Relaxed structures from a DFT study of the reaction N-H* + N-Ti(NH2)3* → (N)2Ti(NH2)2* + NH3 (condensation; following N-H* + TiCl4 → N-TiCl3* + HCl and then N-TiCl3* + NH3 → N-TiCl2(NH2)* + HCl and then N-TiCl2(NH2)* + NH3 → N-TiCl(NH2)2* + HCl and then N-TiCl(NH2)2* + NH3 → N-Ti(NH2)3* + HCl; the grafted Ti is bonded to one NH and one NH2 of the surface) on AlN(10-10), with one NH2 on each top Al and one H on each top N

They can include metastable forms, forms that only their symmetry keeps from distorting, and reference structures, such as a clean host or a free molecule. Many lattices were held, and may come from another functional. Learned potentials proposed many of the starting structures, and made any amorphous part.

A slab (48 Al, 41 H, 63 N and 1 Ti atoms), relaxed in r2SCAN+rVV10 with the first 72 atoms held:
153
Lattice="10.556 0 0 -4.6852 8.7729 0 0 0 30" pbc="T T F"
H 1.182 0.505 6
H 3.92 1.971 6
H 6.657 3.428 6
H -1.161 4.895 6
H 1.577 6.352 6
H 4.315 7.818 6
H 2.739 0.37 6.476
H 5.476 1.83 6.475
H 8.215 3.294 6.476
H 0.396 4.754 6.476
H 3.135 6.218 6.476
H 5.872 7.679 6.476
N 1.778 0.233 6.77
N 4.515 1.695 6.77
N 7.253 3.156 6.77
N -0.566 4.62 6.77
N 2.173 6.081 6.771
N 4.91 7.544 6.77
H 8.093 1.277 7.665
H 0.274 2.738 7.665
H 3.012 4.201 7.665
H 5.75 5.662 7.665
H -2.068 7.125 7.665
H 0.67 8.586 7.665
Al 1.391 0.721 8.49
Al 4.128 2.183 8.49
Al 6.866 3.645 8.49
Al -0.952 5.107 8.49
Al 1.786 6.569 8.49
Al 4.524 8.031 8.49
N 8.298 0.921 8.608
N 0.48 2.384 8.607
N 3.218 3.846 8.607
N 5.956 5.308 8.607
N -1.863 6.77 8.607
N 0.875 8.232 8.607
N 3.023 0.95 9.423
N 5.761 2.412 9.423
N -2.057 3.875 9.423
N 0.681 5.337 9.423
N 3.418 6.799 9.423
N -4.4 8.261 9.423
Al 6.633 0.752 9.457
Al 9.371 2.214 9.457
Al 1.553 3.676 9.457
Al 4.29 5.138 9.457
Al 7.028 6.6 9.457
Al -0.79 8.062 9.457
Al 0.003 0.001 11.213
N 6.924 0.212 11.232
Al 2.741 1.463 11.213
N -0.894 1.674 11.232
Al 5.479 2.925 11.213
N 1.844 3.136 11.232
Al -2.339 4.387 11.213
N 4.581 4.598 11.232
Al 0.398 5.849 11.213
N -3.237 6.06 11.232
Al 3.136 7.311 11.213
N -0.499 7.522 11.232
Al 5.278 0.001 12.131
N 1.648 0.214 12.116
Al 8.016 1.463 12.131
N 4.386 1.676 12.116
Al 0.198 2.925 12.131
N 7.124 3.138 12.116
Al 2.936 4.387 12.131
N -0.694 4.6 12.116
Al 5.673 5.849 12.131
N 2.043 6.062 12.116
Al -2.145 7.311 12.131
N 4.781 7.524 12.116
Al 1.37 0.734 13.905
N 8.294 0.941 13.92
Al 4.107 2.194 13.905
N 0.477 2.407 13.917
Al 6.847 3.659 13.902
N 3.214 3.868 13.919
Al -0.969 5.119 13.908
N 5.95 5.33 13.918
Al 1.765 6.579 13.906
N -1.869 6.788 13.915
Al 4.505 8.042 13.906
N 0.869 8.253 13.919
Al 6.648 0.728 14.816
N 3.017 0.944 14.808
Al -1.169 2.196 14.816
N 5.758 2.403 14.795
Al 1.568 3.656 14.822
N -2.064 3.869 14.799
Al 4.305 5.119 14.819
N 0.678 5.332 14.812
Al -3.514 6.579 14.819
N 3.409 6.793 14.804
Al -0.782 8.037 14.81
N -4.404 8.255 14.802
Al -0.005 0.025 16.579
N 6.912 0.202 16.617
Al 2.717 1.491 16.584
N -0.891 1.677 16.598
Al 5.476 2.956 16.563
N 1.84 3.14 16.607
Al -2.355 4.408 16.576
N 4.587 4.6 16.605
Al 0.394 5.863 16.597
N 7.315 6.06 16.605
Al 3.123 7.32 16.585
N -0.511 7.513 16.594
N 1.666 0.19 17.438
N 4.397 1.672 17.401
N 7.136 3.11 17.414
N -0.69 4.574 17.419
N 4.794 7.507 17.412
Al 8.035 1.443 17.525
Al 0.203 2.906 17.545
Al 2.953 4.36 17.543
Al 5.681 5.836 17.541
N 2.056 6.042 17.458
Al -2.144 7.282 17.542
Al 0.57 8.763 17.47
H 1.424 0.566 18.37
H 4.36 1.95 18.389
H 6.944 3.451 18.367
H -0.852 4.945 18.367
H 4.572 7.849 18.356
H 2.048 6.357 18.454
N -1.889 6.649 19.243
N 8.299 0.917 19.254
N 0.516 2.363 19.262
N 3.133 3.914 19.299
N 5.939 5.315 19.279
N 0.527 8.39 19.321
H -2.517 5.899 19.521
H 0.316 7.408 19.491
H 9.233 1.072 19.627
H 1.398 2.763 19.595
H 5.137 4.809 19.644
H 4.426 0.151 19.687
H 3.823 3.295 19.713
H -0.174 2.546 19.982
H 2.885 4.623 19.98
H 6.175 6.025 19.962
H -1.78 7.25 20.05
Ti 6.951 0.317 20.407
N 2.591 7.078 20.363
N 5.737 1.948 20.485
H 3.554 6.796 20.543
H 6.226 2.831 20.629
H 2.008 6.514 20.979
H 4.976 1.931 21.163
N 7.47 0.454 22.252
H 7.276 1.247 22.848
H 3.228 8.491 22.785

A slab (48 Al, 41 H, 63 N and 1 Ti atoms), relaxed in r2SCAN+rVV10 with the first 72 atoms held:
153
Lattice="10.556 0 0 -4.6852 8.7729 0 0 0 30" pbc="T T F"
H 1.182 0.505 6
H 3.92 1.971 6
H 6.657 3.428 6
H -1.161 4.895 6
H 1.577 6.352 6
H 4.315 7.818 6
H 2.739 0.37 6.476
H 5.476 1.83 6.475
H 8.215 3.294 6.476
H 0.396 4.754 6.476
H 3.135 6.218 6.476
H 5.872 7.679 6.476
N 1.778 0.233 6.77
N 4.515 1.695 6.77
N 7.253 3.156 6.77
N -0.566 4.62 6.77
N 2.173 6.081 6.771
N 4.91 7.544 6.77
H 8.093 1.277 7.665
H 0.274 2.738 7.665
H 3.012 4.201 7.665
H 5.75 5.662 7.665
H -2.068 7.125 7.665
H 0.67 8.586 7.665
Al 1.391 0.721 8.49
Al 4.128 2.183 8.49
Al 6.866 3.645 8.49
Al -0.952 5.107 8.49
Al 1.786 6.569 8.49
Al 4.524 8.031 8.49
N 8.298 0.921 8.608
N 0.48 2.384 8.607
N 3.218 3.846 8.607
N 5.956 5.308 8.607
N -1.863 6.77 8.607
N 0.875 8.232 8.607
N 3.023 0.95 9.423
N 5.761 2.412 9.423
N -2.057 3.875 9.423
N 0.681 5.337 9.423
N 3.418 6.799 9.423
N -4.4 8.261 9.423
Al 6.633 0.752 9.457
Al 9.371 2.214 9.457
Al 1.553 3.676 9.457
Al 4.29 5.138 9.457
Al 7.028 6.6 9.457
Al -0.79 8.062 9.457
Al 0.003 0.001 11.213
N 6.924 0.212 11.232
Al 2.741 1.463 11.213
N -0.894 1.674 11.232
Al 5.479 2.925 11.213
N 1.844 3.136 11.232
Al -2.339 4.387 11.213
N 4.581 4.598 11.232
Al 0.398 5.849 11.213
N -3.237 6.06 11.232
Al 3.136 7.311 11.213
N -0.499 7.522 11.232
Al 5.278 0.001 12.131
N 1.648 0.214 12.116
Al 8.016 1.463 12.131
N 4.386 1.676 12.116
Al 0.198 2.925 12.131
N 7.124 3.138 12.116
Al 2.936 4.387 12.131
N -0.694 4.6 12.116
Al 5.673 5.849 12.131
N 2.043 6.062 12.116
Al -2.145 7.311 12.131
N 4.781 7.524 12.116
Al 1.372 0.736 13.905
N 8.292 0.94 13.919
Al 4.109 2.19 13.913
N 0.474 2.407 13.915
Al 6.844 3.659 13.902
N 3.214 3.866 13.92
Al -0.967 5.122 13.904
N 5.951 5.332 13.918
Al 1.765 6.58 13.905
N -1.866 6.79 13.918
Al 4.502 8.041 13.905
N 0.868 8.253 13.921
Al 6.64 0.739 14.815
N 3.005 0.944 14.804
Al -1.171 2.195 14.805
N 5.763 2.415 14.796
Al 1.571 3.648 14.822
N -2.06 3.87 14.793
Al 4.308 5.112 14.822
N 0.68 5.33 14.81
Al -3.514 6.58 14.814
N 3.41 6.789 14.804
Al -0.785 8.051 14.815
N -4.406 8.253 14.798
Al 0.002 0.027 16.567
N 6.915 0.2 16.615
Al 2.784 1.497 16.618
N -0.895 1.677 16.595
Al 5.429 2.915 16.6
N 1.833 3.132 16.611
Al 8.198 4.405 16.559
N 4.584 4.605 16.612
Al 0.391 5.872 16.583
N 7.318 6.059 16.608
Al 3.124 7.323 16.575
N -0.505 7.519 16.607
N 1.662 0.194 17.433
N 7.14 3.112 17.411
N -0.692 4.581 17.415
N 2.061 6.032 17.444
N 4.799 7.507 17.412
Al 5.22 0.078 17.451
Al 8.024 1.442 17.494
N 4.389 1.696 17.451
Al 0.203 2.908 17.522
Al 2.958 4.333 17.535
Al 5.684 5.827 17.532
Al -2.142 7.291 17.528
H 6.962 3.503 18.345
H 1.435 0.534 18.376
H -0.848 4.939 18.365
H 1.975 6.336 18.42
H 4.599 7.867 18.352
N 8.301 0.899 19.246
N 0.405 2.393 19.284
N 3.144 4.041 19.34
N 5.902 5.277 19.283
N -1.877 6.717 19.263
N 0.631 8.389 19.335
H 5.23 2.16 19.434
H 0.387 7.41 19.487
H 9.238 1.144 19.584
H 5.026 4.848 19.603
H -2.471 5.945 19.551
H 4.498 0.126 19.666
H 1.299 2.699 19.657
H 3.318 3.097 19.656
H -0.288 2.735 19.944
H 2.538 4.507 20.002
H 6.165 5.974 19.972
H -1.893 7.379 20.032
H 3.745 6.696 20.213
N 5.757 2.121 20.323
Ti 7.039 0.219 20.401
H 6.254 3.012 20.377
N 2.948 7.169 20.629
H 5.068 2.139 21.072
H 2.531 6.542 21.31
N 7.166 0.687 22.272
H 6.92 1.575 22.69
H 7.741 0.161 22.916

A slab (48 Al, 38 H, 62 N and 1 Ti atoms), relaxed in r2SCAN+rVV10 with the first 72 atoms held:
149
Lattice="10.556 0 0 -4.6852 8.7729 0 0 0 30" pbc="T T F"
H 1.182 0.505 6
H 3.92 1.971 6
H 6.657 3.428 6
H -1.161 4.895 6
H 1.577 6.352 6
H 4.315 7.818 6
H 2.739 0.37 6.476
H 5.476 1.83 6.475
H 8.215 3.294 6.476
H 0.396 4.754 6.476
H 3.135 6.218 6.476
H 5.872 7.679 6.476
N 1.778 0.233 6.77
N 4.515 1.695 6.77
N 7.253 3.156 6.77
N -0.566 4.62 6.77
N 2.173 6.081 6.771
N 4.91 7.544 6.77
H 8.093 1.277 7.665
H 0.274 2.738 7.665
H 3.012 4.201 7.665
H 5.75 5.662 7.665
H -2.068 7.125 7.665
H 0.67 8.586 7.665
Al 1.391 0.721 8.49
Al 4.128 2.183 8.49
Al 6.866 3.645 8.49
Al -0.952 5.107 8.49
Al 1.786 6.569 8.49
Al 4.524 8.031 8.49
N 8.298 0.921 8.608
N 0.48 2.384 8.607
N 3.218 3.846 8.607
N 5.956 5.308 8.607
N -1.863 6.77 8.607
N 0.875 8.232 8.607
N 3.023 0.95 9.423
N 5.761 2.412 9.423
N -2.057 3.875 9.423
N 0.681 5.337 9.423
N 3.418 6.799 9.423
N -4.4 8.261 9.423
Al 6.633 0.752 9.457
Al 9.371 2.214 9.457
Al 1.553 3.676 9.457
Al 4.29 5.138 9.457
Al 7.028 6.6 9.457
Al -0.79 8.062 9.457
Al 0.003 0.001 11.213
N 6.924 0.212 11.232
Al 2.741 1.463 11.213
N -0.894 1.674 11.232
Al 5.479 2.925 11.213
N 1.844 3.136 11.232
Al -2.339 4.387 11.213
N 4.581 4.598 11.232
Al 0.398 5.849 11.213
N -3.237 6.06 11.232
Al 3.136 7.311 11.213
N -0.499 7.522 11.232
Al 5.278 0.001 12.131
N 1.648 0.214 12.116
Al 8.016 1.463 12.131
N 4.386 1.676 12.116
Al 0.198 2.925 12.131
N 7.124 3.138 12.116
Al 2.936 4.387 12.131
N -0.694 4.6 12.116
Al 5.673 5.849 12.131
N 2.043 6.062 12.116
Al -2.145 7.311 12.131
N 4.781 7.524 12.116
Al 1.372 0.731 13.907
N 8.294 0.944 13.917
Al 4.107 2.197 13.903
N 0.477 2.404 13.919
Al 6.847 3.654 13.908
N 3.212 3.87 13.918
Al -0.974 5.12 13.903
N 5.953 5.327 13.921
Al 1.766 6.579 13.907
N -1.867 6.794 13.918
Al 4.503 8.043 13.901
N 0.872 8.252 13.92
Al 6.646 0.733 14.814
N 3.021 0.947 14.8
Al -1.171 2.196 14.814
N 5.75 2.404 14.802
Al 1.567 3.658 14.819
N -2.06 3.871 14.802
Al 4.307 5.113 14.819
N 0.668 5.328 14.8
Al -3.51 6.576 14.818
N 3.42 6.791 14.8
Al -0.776 8.044 14.819
N 6.146 8.247 14.8
Al -0.008 0.014 16.573
N 6.935 0.209 16.603
Al 2.736 1.495 16.574
N 9.66 1.665 16.603
Al 5.483 2.948 16.587
N 1.85 3.146 16.608
Al 8.19 4.395 16.588
N 4.575 4.593 16.611
Al 0.37 5.869 16.574
N -3.228 6.065 16.611
Al 3.127 7.326 16.572
N -0.509 7.524 16.609
N 1.656 0.211 17.389
N 4.405 1.647 17.431
N 7.113 3.155 17.443
N -0.685 4.568 17.431
N 2.038 6.053 17.389
N 4.803 7.48 17.45
Al 8.004 1.487 17.479
Al 0.218 2.887 17.535
Al 2.929 4.403 17.534
Al 5.708 5.784 17.529
Al -2.154 7.326 17.535
Al 0.615 8.735 17.535
H 1.427 0.605 18.319
H 1.839 6.462 18.319
H 4.301 1.934 18.411
H -0.863 4.814 18.412
H 4.635 7.794 18.411
N 0.538 2.267 19.222
N 0.953 8.125 19.223
N 7.987 1.517 19.302
N 3.131 4.206 19.329
N 6.02 5.202 19.287
N -2.101 7.047 19.33
Ti 7.09 3.193 19.49
H 5.109 5.131 19.747
H 6.59 5.92 19.743
H -0.239 1.985 19.805
H 1.281 2.67 19.779
H 3.657 3.474 19.791
H -1.786 6.202 19.792
H 0.207 7.733 19.782
H 1.622 8.614 19.803
H 8.324 0.892 20.025
H 2.436 4.582 19.962
H -2.023 7.833 19.962
N 5.529 2.568 20.467
N -2.081 4.142 20.471
H 5.421 1.592 20.719
H -1.209 3.691 20.726
H 5.106 3.146 21.187
H -2.329 4.816 21.188

A slab (48 Al, 38 H, 62 N and 1 Ti atoms), relaxed in r2SCAN+rVV10 with the first 72 atoms held:
149
Lattice="10.556 0 0 -4.6852 8.7729 0 0 0 30" pbc="T T F"
H 1.182 0.505 6
H 3.92 1.971 6
H 6.657 3.428 6
H -1.161 4.895 6
H 1.577 6.352 6
H 4.315 7.818 6
H 2.739 0.37 6.476
H 5.476 1.83 6.475
H 8.215 3.294 6.476
H 0.396 4.754 6.476
H 3.135 6.218 6.476
H 5.872 7.679 6.476
N 1.778 0.233 6.77
N 4.515 1.695 6.77
N 7.253 3.156 6.77
N -0.566 4.62 6.77
N 2.173 6.081 6.771
N 4.91 7.544 6.77
H 8.093 1.277 7.665
H 0.274 2.738 7.665
H 3.012 4.201 7.665
H 5.75 5.662 7.665
H -2.068 7.125 7.665
H 0.67 8.586 7.665
Al 1.391 0.721 8.49
Al 4.128 2.183 8.49
Al 6.866 3.645 8.49
Al -0.952 5.107 8.49
Al 1.786 6.569 8.49
Al 4.524 8.031 8.49
N 8.298 0.921 8.608
N 0.48 2.384 8.607
N 3.218 3.846 8.607
N 5.956 5.308 8.607
N -1.863 6.77 8.607
N 0.875 8.232 8.607
N 3.023 0.95 9.423
N 5.761 2.412 9.423
N -2.057 3.875 9.423
N 0.681 5.337 9.423
N 3.418 6.799 9.423
N -4.4 8.261 9.423
Al 6.633 0.752 9.457
Al 9.371 2.214 9.457
Al 1.553 3.676 9.457
Al 4.29 5.138 9.457
Al 7.028 6.6 9.457
Al -0.79 8.062 9.457
Al 0.003 0.001 11.213
N 6.924 0.212 11.232
Al 2.741 1.463 11.213
N -0.894 1.674 11.232
Al 5.479 2.925 11.213
N 1.844 3.136 11.232
Al -2.339 4.387 11.213
N 4.581 4.598 11.232
Al 0.398 5.849 11.213
N -3.237 6.06 11.232
Al 3.136 7.311 11.213
N -0.499 7.522 11.232
Al 5.278 0.001 12.131
N 1.648 0.214 12.116
Al 8.016 1.463 12.131
N 4.386 1.676 12.116
Al 0.198 2.925 12.131
N 7.124 3.138 12.116
Al 2.936 4.387 12.131
N -0.694 4.6 12.116
Al 5.673 5.849 12.131
N 2.043 6.062 12.116
Al -2.145 7.311 12.131
N 4.781 7.524 12.116
Al 1.37 0.732 13.904
N 8.296 0.944 13.916
Al 4.107 2.195 13.905
N 0.477 2.407 13.917
Al 6.846 3.659 13.904
N 3.214 3.868 13.921
Al -0.974 5.118 13.906
N 5.951 5.33 13.92
Al 1.766 6.579 13.905
N -1.868 6.791 13.919
Al 4.504 8.042 13.904
N 0.87 8.253 13.916
Al 6.647 0.733 14.809
N 3.016 0.943 14.801
Al -1.169 2.196 14.814
N 5.755 2.408 14.801
Al 1.567 3.655 14.821
N -2.067 3.869 14.808
Al 4.308 5.115 14.825
N 0.673 5.329 14.803
Al -3.512 6.577 14.823
N 3.414 6.788 14.8
Al -0.776 8.042 14.816
N -4.405 8.252 14.8
Al -0.006 0.021 16.574
N 6.924 0.213 16.588
Al 2.73 1.485 16.575
N -0.884 1.679 16.596
Al 5.467 2.941 16.577
N 1.843 3.136 16.611
Al -2.355 4.408 16.587
N 4.586 4.595 16.619
Al 0.379 5.867 16.578
N 7.317 6.06 16.615
Al 3.124 7.333 16.571
N -0.501 7.524 16.604
N 1.661 0.194 17.421
N 4.398 1.653 17.413
N 7.138 3.103 17.424
N -0.688 4.573 17.431
N 2.05 6.043 17.412
N 4.795 7.504 17.422
Al 8.043 1.422 17.509
Al 0.21 2.906 17.541
Al 2.942 4.366 17.542
Al -2.131 7.292 17.542
Al 0.605 8.753 17.521
Al 5.679 5.832 17.553
H 1.435 0.514 18.37
H 4.208 2.002 18.364
H 6.988 3.336 18.411
H -0.861 4.973 18.367
H 1.895 6.397 18.363
H 4.561 7.88 18.353
N 8.269 0.886 19.246
N 0.484 2.372 19.271
N 3.209 3.872 19.289
N 5.877 5.439 19.319
N -1.835 6.742 19.26
N 0.912 8.352 19.283
H 9.181 1.118 19.642
H 1.432 2.357 19.631
H -2.61 6.196 19.633
H 3.969 4.418 19.69
H 0.389 7.573 19.678
H 5.985 4.53 19.753
H 2.413 3.982 19.908
H -0.111 2.711 20.017
H 5.761 6.135 20.043
H -1.572 7.416 19.971
Ti 6.777 0.569 20.366
H 4.917 2.466 20.643
N 5.904 2.255 20.755
H 6.334 2.957 21.347
H 3.274 7.715 22.045
N 2.587 8.457 21.987
H 2.192 8.621 22.903

A slab (48 Al, 38 H, 62 N and 1 Ti atoms), relaxed in r2SCAN+rVV10 with the first 72 atoms held:
149
Lattice="10.556 0 0 -4.6852 8.7729 0 0 0 30" pbc="T T F"
H 1.182 0.505 6
H 3.92 1.971 6
H 6.657 3.428 6
H -1.161 4.895 6
H 1.577 6.352 6
H 4.315 7.818 6
H 2.739 0.37 6.476
H 5.476 1.83 6.475
H 8.215 3.294 6.476
H 0.396 4.754 6.476
H 3.135 6.218 6.476
H 5.872 7.679 6.476
N 1.778 0.233 6.77
N 4.515 1.695 6.77
N 7.253 3.156 6.77
N -0.566 4.62 6.77
N 2.173 6.081 6.771
N 4.91 7.544 6.77
H 8.093 1.277 7.665
H 0.274 2.738 7.665
H 3.012 4.201 7.665
H 5.75 5.662 7.665
H -2.068 7.125 7.665
H 0.67 8.586 7.665
Al 1.391 0.721 8.49
Al 4.128 2.183 8.49
Al 6.866 3.645 8.49
Al -0.952 5.107 8.49
Al 1.786 6.569 8.49
Al 4.524 8.031 8.49
N 8.298 0.921 8.608
N 0.48 2.384 8.607
N 3.218 3.846 8.607
N 5.956 5.308 8.607
N -1.863 6.77 8.607
N 0.875 8.232 8.607
N 3.023 0.95 9.423
N 5.761 2.412 9.423
N -2.057 3.875 9.423
N 0.681 5.337 9.423
N 3.418 6.799 9.423
N -4.4 8.261 9.423
Al 6.633 0.752 9.457
Al 9.371 2.214 9.457
Al 1.553 3.676 9.457
Al 4.29 5.138 9.457
Al 7.028 6.6 9.457
Al -0.79 8.062 9.457
Al 0.003 0.001 11.213
N 6.924 0.212 11.232
Al 2.741 1.463 11.213
N -0.894 1.674 11.232
Al 5.479 2.925 11.213
N 1.844 3.136 11.232
Al -2.339 4.387 11.213
N 4.581 4.598 11.232
Al 0.398 5.849 11.213
N -3.237 6.06 11.232
Al 3.136 7.311 11.213
N -0.499 7.522 11.232
Al 5.278 0.001 12.131
N 1.648 0.214 12.116
Al 8.016 1.463 12.131
N 4.386 1.676 12.116
Al 0.198 2.925 12.131
N 7.124 3.138 12.116
Al 2.936 4.387 12.131
N -0.694 4.6 12.116
Al 5.673 5.849 12.131
N 2.043 6.062 12.116
Al -2.145 7.311 12.131
N 4.781 7.524 12.116
Al 1.371 0.731 13.907
N 8.294 0.944 13.917
Al 4.107 2.197 13.903
N 0.477 2.404 13.92
Al 6.847 3.654 13.908
N 3.212 3.87 13.918
Al -0.974 5.121 13.903
N 5.953 5.327 13.921
Al 1.765 6.579 13.907
N -1.867 6.795 13.918
Al 4.503 8.043 13.901
N 0.871 8.253 13.92
Al 6.646 0.734 14.814
N 3.021 0.948 14.8
Al -1.171 2.197 14.814
N 5.749 2.405 14.802
Al 1.566 3.658 14.819
N -2.06 3.872 14.802
Al 4.306 5.114 14.819
N 0.668 5.329 14.8
Al -3.51 6.577 14.818
N 3.419 6.791 14.8
Al -0.776 8.044 14.819
N 6.146 8.248 14.8
Al -0.009 0.015 16.572
N 6.934 0.21 16.603
Al 2.736 1.496 16.575
N 9.66 1.666 16.603
Al 5.483 2.949 16.588
N 1.849 3.147 16.609
Al 8.19 4.396 16.588
N 4.574 4.594 16.611
Al 0.37 5.87 16.575
N -3.228 6.066 16.611
Al 3.127 7.327 16.572
N -0.51 7.525 16.609
N 1.655 0.213 17.389
N 4.404 1.649 17.432
N 7.112 3.157 17.443
N -0.685 4.569 17.432
N 2.037 6.054 17.389
N 4.802 7.481 17.45
Al 8.003 1.488 17.479
Al 0.217 2.888 17.535
Al 2.928 4.404 17.535
Al 5.707 5.786 17.528
Al -2.154 7.327 17.535
Al 0.614 8.736 17.535
H 1.425 0.607 18.319
H 1.837 6.464 18.319
H 4.303 1.936 18.413
H -0.865 4.814 18.413
H 4.634 7.795 18.411
N 0.535 2.265 19.222
N 0.955 8.125 19.222
N 7.985 1.519 19.303
N 3.125 4.211 19.331
N 6.018 5.203 19.285
N -2.099 7.053 19.33
Ti 7.089 3.196 19.49
H 5.106 5.13 19.744
H 6.588 5.919 19.744
H -0.248 1.988 19.799
H 1.269 2.677 19.784
H 3.638 3.473 19.799
H -1.779 6.213 19.798
H 0.204 7.743 19.783
H 1.623 8.619 19.8
H 8.319 0.897 20.029
H 2.43 4.597 19.958
H -2.038 7.842 19.961
N 5.527 2.57 20.465
N -2.082 4.145 20.471
H 5.422 1.595 20.72
H -1.213 3.692 20.73
H 5.1 3.149 21.181
H -2.33 4.823 21.185

A slab (48 Al, 38 H, 62 N and 1 Ti atoms), relaxed in r2SCAN+rVV10 with the first 72 atoms held:
149
Lattice="10.556 0 0 -4.6852 8.7729 0 0 0 30" pbc="T T F"
H 1.182 0.505 6
H 3.92 1.971 6
H 6.657 3.428 6
H -1.161 4.895 6
H 1.577 6.352 6
H 4.315 7.818 6
H 2.739 0.37 6.476
H 5.476 1.83 6.475
H 8.215 3.294 6.476
H 0.396 4.754 6.476
H 3.135 6.218 6.476
H 5.872 7.679 6.476
N 1.778 0.233 6.77
N 4.515 1.695 6.77
N 7.253 3.156 6.77
N -0.566 4.62 6.77
N 2.173 6.081 6.771
N 4.91 7.544 6.77
H 8.093 1.277 7.665
H 0.274 2.738 7.665
H 3.012 4.201 7.665
H 5.75 5.662 7.665
H -2.068 7.125 7.665
H 0.67 8.586 7.665
Al 1.391 0.721 8.49
Al 4.128 2.183 8.49
Al 6.866 3.645 8.49
Al -0.952 5.107 8.49
Al 1.786 6.569 8.49
Al 4.524 8.031 8.49
N 8.298 0.921 8.608
N 0.48 2.384 8.607
N 3.218 3.846 8.607
N 5.956 5.308 8.607
N -1.863 6.77 8.607
N 0.875 8.232 8.607
N 3.023 0.95 9.423
N 5.761 2.412 9.423
N -2.057 3.875 9.423
N 0.681 5.337 9.423
N 3.418 6.799 9.423
N -4.4 8.261 9.423
Al 6.633 0.752 9.457
Al 9.371 2.214 9.457
Al 1.553 3.676 9.457
Al 4.29 5.138 9.457
Al 7.028 6.6 9.457
Al -0.79 8.062 9.457
Al 0.003 0.001 11.213
N 6.924 0.212 11.232
Al 2.741 1.463 11.213
N -0.894 1.674 11.232
Al 5.479 2.925 11.213
N 1.844 3.136 11.232
Al -2.339 4.387 11.213
N 4.581 4.598 11.232
Al 0.398 5.849 11.213
N -3.237 6.06 11.232
Al 3.136 7.311 11.213
N -0.499 7.522 11.232
Al 5.278 0.001 12.131
N 1.648 0.214 12.116
Al 8.016 1.463 12.131
N 4.386 1.676 12.116
Al 0.198 2.925 12.131
N 7.124 3.138 12.116
Al 2.936 4.387 12.131
N -0.694 4.6 12.116
Al 5.673 5.849 12.131
N 2.043 6.062 12.116
Al -2.145 7.311 12.131
N 4.781 7.524 12.116
Al 1.369 0.735 13.901
N 8.294 0.94 13.919
Al 4.111 2.189 13.914
N 0.471 2.408 13.917
Al 6.846 3.66 13.903
N 3.214 3.866 13.921
Al -0.967 5.121 13.906
N 5.953 5.334 13.919
Al 1.765 6.58 13.905
N -1.864 6.79 13.919
Al 4.501 8.039 13.904
N 0.87 8.253 13.92
Al 6.641 0.74 14.811
N 3 0.94 14.793
Al -1.173 2.196 14.808
N 5.767 2.416 14.791
Al 1.57 3.65 14.82
N -2.059 3.872 14.802
Al 4.31 5.11 14.823
N 0.679 5.331 14.812
Al -3.511 6.582 14.814
N 3.41 6.786 14.805
Al -0.781 8.051 14.814
N -4.408 8.253 14.798
Al -0.003 0.027 16.563
N 6.923 0.195 16.608
Al 2.776 1.499 16.601
N 9.655 1.676 16.602
Al 5.429 2.916 16.601
N 1.827 3.134 16.607
Al 8.193 4.408 16.571
N 4.591 4.609 16.611
Al 0.398 5.871 16.586
N -3.229 6.069 16.611
Al 3.125 7.313 16.578
N -0.491 7.52 16.611
Al 5.228 0.099 17.437
N 1.656 0.199 17.427
N 4.378 1.691 17.405
N 7.138 3.112 17.418
N -0.694 4.586 17.426
N 4.801 7.505 17.409
Al 8.011 1.445 17.49
Al 0.202 2.908 17.519
Al 2.972 4.314 17.546
Al 5.692 5.828 17.534
N 2.066 6.018 17.457
Al -2.131 7.304 17.52
H 1.444 0.532 18.374
H 6.937 3.474 18.36
H -0.828 4.919 18.385
H 1.955 6.308 18.433
H 4.625 7.855 18.356
N 8.256 0.901 19.261
N 0.369 2.403 19.292
N 3.211 3.961 19.325
N 5.947 5.302 19.272
N -1.809 6.845 19.291
N 0.709 8.499 19.346
H 0.167 7.643 19.542
H 9.193 1.174 19.596
H 1.307 2.583 19.645
H 3.553 3.04 19.571
H 5.156 4.777 19.646
H -2.277 5.997 19.6
H 4.796 0.487 19.68
H -0.253 2.859 19.954
H 6.289 5.937 19.981
H -2.041 7.545 19.991
H 2.602 4.314 20.05
H 3.9 6.473 20.17
Ti 2.474 8.728 20.369
N 3.135 6.97 20.626
H 2.801 6.394 21.393
N 6.788 0.925 21.964
H 7.021 1.904 22.079
H 6.425 0.565 22.838
